Calculated properties

PBE run on ordered Ga₀.₂Al₀.₈P₀.₈As₀.₂ (Cm, No. 8), (010) surface plane, 7.9 Å thick film finished: VBM depth below vacuum = 5.59 eV